DFT results

Calculations on PSe<sub>3</sub>V in R-3, no. 148 with r²SCAN linear response yield a width of the magnon spectrum calculated by linear response of 124 meV, a θ<sub>CW</sub> (linear response) of -585 K and a magnon velocity v<sub>m</sub> calculated by the linear-response method of 47.6 km s⁻¹. With r²SCAN linear response, we obtain for KFe4AsTe3 in Amm2 a width of the magnon spectrum calculated by linear response of 383 meV, a θ<sub>CW</sub> (linear response) of -284 K and a magnon velocity v<sub>m</sub> calculated by the linear-response method of 59.7 km s⁻¹. With r²SCAN linear response, we obtain for Cs3Co2Fe3O10 in I-42d a width of the magnon spectrum calculated by linear response of 295 meV, a θ<sub>CW</sub> (linear response) of -2069 K and a magnon velocity v<sub>m</sub> calculated by the linear-response method of 87.5 km s⁻¹. Calculations on CsNiO<sub>2</sub> in Fd-3m, no. 227 with r²SCAN linear response yield a width of the magnon spectrum calculated by linear response of 347 meV. Calculations on CaFeO2 in P-421m with r²SCAN linear response yield a width of the magnon spectrum calculated by linear response of 79 meV, a θ<sub>CW</sub> (linear response) of -529 K and a magnon velocity v<sub>m</sub> calculated by the linear-response method of 30.6 km s⁻¹. Calculations on Fe<sub>2</sub>S<sub>3</sub>Sr in Pm, no. 6 with r²SCAN linear response yield a width of the magnon spectrum calculated by linear response of 321 meV, a θ<sub>CW</sub> (linear response) of 91 K, a magnon velocity v<sub>m</sub> calculated by the linear-response method of 46.4 km s⁻¹ and a mean-field T_N from linear-response exchange constants of 1425 K. With r²SCAN linear response, we obtain for Ruddlesden-Popper Mn<sub>2</sub>O<sub>7</sub>Sr<sub>3</sub> a width of the magnon spectrum calculated by linear response of 45 meV, a θ<sub>CW</sub> (linear response) of -366 K, a magnon velocity v<sub>m</sub> calculated by the linear-response method of 16.6 km s⁻¹ and a mean-field T_N from linear-response exchange constants of 267 K. With r²SCAN linear response, we obtain for CoFeF6 in P21/c a width of the magnon spectrum calculated by linear response of 82 meV, a θ<sub>CW</sub> (linear response) of -527 K and a magnon velocity v<sub>m</sub> calculated by the linear-response method of 25.2 km s⁻¹. Calculations on FeOF in Pca21 (transition: Néel) with r²SCAN linear response yield a width of the magnon spectrum calculated by linear response of 138 meV and a magnon velocity v<sub>m</sub> calculated by the linear-response method of 39.2 km s⁻¹. With r²SCAN linear response, we obtain for BaF<sub>4</sub>Ni in Cmc2<sub>1</sub>, no. 36 a width of the magnon spectrum calculated by linear response of 46 meV, a θ<sub>CW</sub> (linear response) of -176 K and a magnon velocity v<sub>m</sub> calculated by the linear-response method of 23.3 km s⁻¹. With r²SCAN linear response, we obtain for Sr3Fe2O5Cl2 in I4/mmm a width of the magnon spectrum calculated by linear response of 128 meV, a θ<sub>CW</sub> (linear response) of -1181 K and a magnon velocity v<sub>m</sub> calculated by the linear-response method of 46.1 km s⁻¹. Calculations on LiMnAlSb2 in P-4m2 with r²SCAN linear response yield a width of the magnon spectrum calculated by linear response of 75 meV, a θ<sub>CW</sub> (linear response) of -435 K and a magnon velocity v<sub>m</sub> calculated by the linear-response method of 31.5 km s⁻¹. Calculations on F<sub>6</sub>FeNi in Fm-3m, no. 225 with r²SCAN linear response yield a width of the magnon spectrum calculated by linear response of 367 meV, a θ<sub>CW</sub> (linear response) of 239 K and a linear-response mean-field estimate of the Curie point of 545 K. Calculations on F<sub>6</sub>FeKPd in Pmmm, no. 47 with r²SCAN linear response yield a width of the magnon spectrum calculated by linear response of 434 meV, a θ<sub>CW</sub> (linear response) of -564 K and a magnon velocity v<sub>m</sub> calculated by the linear-response method of 39.7 km s⁻¹. With r²SCAN linear response, we obtain for barium monoferrite (BaFe<sub>2</sub>S<sub>4</sub>) a width of the magnon spectrum calculated by linear response of 262 meV, a θ<sub>CW</sub> (linear response) of -2500 K and a magnon velocity v<sub>m</sub> calculated by the linear-response method of 111.1 km s⁻¹. With r²SCAN linear response, we obtain for MnThN2 in P3121 a width of the magnon spectrum calculated by linear response of 168 meV, a θ<sub>CW</sub> (linear response) of -1051 K and a magnon velocity v<sub>m</sub> calculated by the linear-response method of 57.4 km s⁻¹. Calculations on Bi2FeCrO6 in Pc with r²SCAN linear response yield a width of the magnon spectrum calculated by linear response of 79 meV, a θ<sub>CW</sub> (linear response) of -552 K, a magnon velocity v<sub>m</sub> calculated by the linear-response method of 17.2 km s⁻¹ and a mean-field T_N from linear-response exchange constants of 668 K. Calculations on F<sub>4</sub>NaNi in Cmc2<sub>1</sub>, no. 36 with r²SCAN linear response yield a width of the magnon spectrum calculated by linear response of 219 meV, a θ<sub>CW</sub> (linear response) of -199 K, a magnon velocity v<sub>m</sub> calculated by the linear-response method of 84.5 km s⁻¹ and a mean-field T_N from linear-response exchange constants of 301 K. With r²SCAN linear response, we obtain for Cl<sub>6</sub>CoNiRb<sub>2</sub> in P4/mmm, no. 123 a width of the magnon spectrum calculated by linear response of 171 meV, a θ<sub>CW</sub> (linear response) of -455 K, a magnon velocity v<sub>m</sub> calculated by the linear-response method of 43.7 km s⁻¹ and a mean-field T_N from linear-response exchange constants of 512 K. With r²SCAN linear response, we obtain for Ba<sub>3</sub>O<sub>7</sub>Re<sub>2</sub> in I4/mmm, no. 139 a width of the magnon spectrum calculated by linear response of 309 meV, a θ<sub>CW</sub> (linear response) of -1055 K and a magnon velocity v<sub>m</sub> calculated by the linear-response method of 122.0 km s⁻¹. With r²SCAN linear response, we obtain for CsFeO2 in Fd-3m a width of the magnon spectrum calculated by linear response of 213 meV, a θ<sub>CW</sub> (linear response) of -1749 K and a magnon velocity v<sub>m</sub> calculated by the linear-response method of 68.9 km s⁻¹. Experiment gives NiCrO3 (corundum, R-3c) a Curie-Weiss temperature of -870 K (powder, high-temperature Curie-Weiss fit, magnetic susceptibility). Calculations on NiCrO3 in P-1 with r²SCAN linear response yield a width of the magnon spectrum calculated by linear response of 143 meV, a θ<sub>CW</sub> (linear response) of -113 K and a magnon velocity v<sub>m</sub> calculated by the linear-response method of 27.3 km s⁻¹. Calculations on Sr2Ag2NiO2Se2 in I4/mmm with r²SCAN linear response yield a width of the magnon spectrum calculated by linear response of 100 meV, a θ<sub>CW</sub> (linear response) of -344 K, a magnon velocity v<sub>m</sub> calculated by the linear-response method of 44.8 km s⁻¹ and a mean-field T_N from linear-response exchange constants of 351 K. With r²SCAN linear response, we obtain for SmFeN2 in P4/mmm a width of the magnon spectrum calculated by linear response of 172 meV, a θ<sub>CW</sub> (linear response) of -536 K and a magnon velocity v<sub>m</sub> calculated by the linear-response method of 60.2 km s⁻¹. With r²SCAN linear response, we obtain for F<sub>3</sub>PdTl in Pm-3m, no. 221 a width of the magnon spectrum calculated by linear response of 356 meV, a θ<sub>CW</sub> (linear response) of -985 K and a magnon velocity v<sub>m</sub> calculated by the linear-response method of 134.9 km s⁻¹.